Calculated properties

According to BLYP, Li substituting for Si (site 1 of 2) in α-Si3N4 [P31c] (1 in 24) has a total magnetic moment per cell of 3 μB and a largest atomic spin magnetic moment of 0.581 μB. According to MS1, a neutral tellurium-site vacancy (V_Te) (site 2 of 7) in CdHg3Zn3Te7 [#160] (42-atom cell, chemical potentials of the pure elements) (remark: doubtful: it includes the strain energy of another functional's geometry) has a ΔE_f of 2.00 eV. At the AM05 level, a (11-20)-oriented NiPtO3 surface [#148] (thickness t = 7.7 Å) (remark: not the ground state) shows a largest atomic spin magnetic moment of 1.287 μB. At the DD-PBE0 level, a neutral cadmium-site vacancy (V_Cd) (site 1 of 3) in Cd5ZnS3Se3 [#146] (24 atoms per supercell) (remark: doubtful: the moment doesn't fit the electron count, so bands are partly filled on this k-mesh) shows a calculated largest eigenvalue gap in the neighborhood of the Fermi level of 1.153 eV, a calculated energy of the lowest unoccupied state relative to the highest occupied state of 0.000 eV, a total magnetic moment per cell of 1 μB and a largest atomic spin magnetic moment of 0.175 μB. At the BEEF-vdW level, AcHO2 [#11] shows a m_e* of 0.41 m0. At the AK13 level, Sn2S3 (ditin trisulfide) [#148] shows a m_e* of 0.76 m0. According to PET-OMat-S (machine-learned potential), Ti2NbAl5 [#139] has a compression modulus of 118 GPa. According to r²SCAN, La2PdAl6 [#164] has an E_f of -0.55 eV atom⁻¹. At the r²SCAN+rVV10 level, a neutral titanium-site vacancy (V_Ti) in TiNi4Au [#216] (24-atom cell, chemical potentials of the pure elements) shows a ΔE_f of 4.81 eV. At the r²SCAN level, a (110)-oriented LaY5Al4 surface [#123] (thickness t = 5.0 Å) shows a WF of 2.97 eV. At the optB88-vdW level, a substitutional lanthanum atom (La_W) in alpha-wolfram (1 out of 32) shows a density of states within about 0.4 eV of the Fermi energy of 0.495 states/eV per atom. According to PET-OMat-S (machine-learned potential), MgHgPbGeAs4 [C2] has a mixing enthalpy with respect to I-4 MgHgPb2As4 and I-4 MgHgGe2As4 of 0.620 meV per atom. At the OFR2 level, V12AlSn3 [#202] (remark: doubtful: it includes the strain energy of another functional's geometry) shows an E_f of -0.12 eV atom⁻¹. At the PET-MAD-S 1.6 (machine-learned potential) level, a (100)-oriented TaW2 surface [#12] (thickness t = 9.6 Å) shows a γ_surf of 3.62 J/m2. According to GGA-PBEsol, a (001)-oriented Rb2CdO2 surface [#60] (thickness t = 9.4 Å) has a CBM depth below vacuum of 1.89 eV. According to mBEEF, Cu substituting for Ni in Ti2NiB2 [P4/mbm] (1 in 8) (remark: doubtful: it includes the strain energy of another functional's geometry) has a ΔE_sub of 0.93 eV. According to HISS+SOC, the (100) surface of KAuCl2 [C2/m] (16.3 Å film) has a calculated smallest valence-to-conduction band gap at the same k-point of 5.587 eV. At the r²SCAN level, a neutral tungsten-site vacancy (V_W) (site 1 of 4) in TaW2N3 [#156] (48-atom cell, chemical potentials of the pure elements) shows a ΔE_f of -0.01 eV. At the HISS level, a (100)-oriented Sr2Cu surface [#139] (thickness t = 9.5 Å) shows a calculated electronic band gap of 0.00 eV. At the r²SCAN level, Ni substituting for Ga in Cr2GaC MAX phase [P63/mmc] (1 in 8) shows a density of states within about 0.4 eV of the Fermi energy of 0.835 states/eV per atom. At the HSE level, a neutral V vacancy (site 2 of 2) in VSb2Se4 [C2/m] (28-atom cell) (remark: doubtful: the moment doesn't fit the electron count, so bands are partly filled on this k-mesh) shows a calculated largest eigenvalue gap in the neighborhood of the Fermi level of 0.991 eV, a calculated energy of the lowest unoccupied state relative to the highest occupied state of 0.000 eV, a total magnetic moment per cell of 7.5 μB and a largest atomic spin magnetic moment of 2.577 μB. At the r²SCAN level, Ti3Rh4In [#12] shows a density of states within about 0.4 eV of the Fermi energy of 0.720 states/eV per atom. According to r²SCAN, a (10-10)-oriented Ca3PtAl3Sn2 surface [#189] (thickness t = 18.8 Å) has a density of states within about 0.2 eV of the Fermi energy of 0.441 states/eV per atom. At the HSE level, the (100) surface of V2GeO6 [C2/m] (13.8 Å film) shows a VBM depth below vacuum of 7.67 eV. According to GGA-PBEsol, a (100)-oriented Y2Au2Pb surface [#136] (thickness t = 11.9 Å) has a WF of 3.55 eV. According to r²SCAN, a neutral Ag vacancy (next to 12 Ag) in Au3Ag5In4 [P3m1] (48-atom cell, from the pure elements) has a ΔE_f of 0.98 eV. At the r²SCAN level, a (100)-oriented MgLaIrSi2 surface [#119] (thickness t = 8.2 Å) shows a calculated electronic band gap of 0.00 eV. At the r²SCAN-L level, N substituting for O in Ba3InO [Pm-3m] (25% N) shows a density of states within about 0.4 eV of the Fermi energy of 0.807 states/eV per atom. At the GGA-PBEsol level, a (101)-oriented Co5CuGa4 surface [#123] (thickness t = 11.1 Å) shows a calculated electronic band gap of 0.00 eV. At the PET-OMat-S (machine-learned potential) level, Ga4AlP3Sb2 [#8] shows a compression modulus of 60 GPa. At the r²SCAN+rVV10 level, a (110)-oriented Sc4FeGa3 surface [#123] (thickness t = 4.5 Å) (remark: doubtful: it includes the strain energy of another functional's geometry) shows a γ_surf of 1.54 J/m2. According to HSE, a two-dimensional (2D) nanosheet of NiTa2Se6 has a density of states within about 0.4 eV of the Fermi energy of 0.137 states/eV per atom.